Calculated properties

DFT (r2SCAN) run on tetragonal Mn3 Ti2 Y1 [P4/mmm, #123], using the YTi2Ru3 cell parameters (remark: doubtful) finished: mean distance to the nearest neighbour = 2.681 Å, mean distance from the Mn site to its first shell of neighbours = 2.880 Å
DFT (r2SCAN) run on tetragonal Al8 Ni1 Ti2 [P4/mmm, #123], using the Zr2NiAl8 cell parameters finished: mean distance to the nearest neighbour = 2.669 Å, mean distance from the Ti site to its 12 nearest neighbours = 2.880 Å
hybrid DFT (HSE06) run on monoclinic Al3 As1 P1 Sb1 [Cm, #8], +2.25% [010]/[001] shear strain finished: mean distance to the nearest neighbour = 2.442 Å, shortest distance from Al to its first shell of neighbours = 2.364 Å, longest distance from Al to its first shell of neighbours = 2.637 Å
DFT (r2SCAN) run on RhPt3Zn4 [P4/mmm], +1.5% shear strain between [100] and [001] finished: mean distance to the nearest neighbour = 2.595 Å, shortest distance from Zn to its first shell of neighbours = 2.587 Å, longest distance from Zn to its first shell of neighbours = 3.085 Å
DFT (r2SCAN) run on tetragonal In1 Nb1 Ti1 Zn1 [P4mm, #99], using the HfTiZnIn cell parameters finished: mean distance to the nearest neighbour = 2.842 Å, mean distance from the Nb site to its 12 nearest neighbours = 2.976 Å
DFT (r2SCAN) run on Mg3ZnTe4 [P-43m], +4.5% biaxial strain in the (111) plane, other dimensions held finished: mean distance to the nearest neighbour = 2.783 Å, shortest distance from Te to its first shell of neighbours = 2.715 Å, longest distance from Te to its first shell of neighbours = 2.891 Å
DFT (r2SCAN) run on Cd2InPN4 [Pmn21], on the lattice of Mg2InPN4 finished: mean distance to the nearest neighbour = 1.797 Å, mean distance from the Cd site to its 4 nearest neighbours = 2.140 Å
DFT (r2SCAN) run on tetragonal Al1 Ba2 Ca1 [P4/mmm, #123], using the Sr2CaAl cell parameters finished: mean distance to the nearest neighbour = 3.580 Å, mean distance from the Ba site to its 13 nearest neighbours = 3.867 Å
DFT (r2SCAN) run on triclinic ordered Al1.5Ga0.5STe2 [P1, #1] (remark: doubtful: two programs disagree under PBEsol) finished: mean distance to the nearest neighbour = 2.382 Å, mean distance from Ga to its nearest neighbour = 2.230 Å
DFT (r2SCAN) run on monoclinic I4 In1 K2 Na1 [P2/m, #10], +1.5% [010] uniaxial strain, lateral dimensions fixed finished: mean distance to the nearest neighbour = 3.414 Å, shortest distance from Na to its first shell of neighbours = 3.331 Å, longest distance from Na to its first shell of neighbours = 3.388 Å
DFT-PBEsol run on monoclinic Cu3 Sn4 [C2/m, #12], using the Au3Sn4 cell parameters finished: mean distance to the nearest neighbour = 2.747 Å, mean distance from the Cu site to its 8 nearest neighbours = 2.852 Å
DFT (r2SCAN) run on monoclinic Ga1 P1 S2 Se2 [C2, #5], using the InPS2Se2 cell parameters finished: mean distance to the nearest neighbour = 2.164 Å, mean distance from the Ga site to its 4 nearest neighbours = 2.384 Å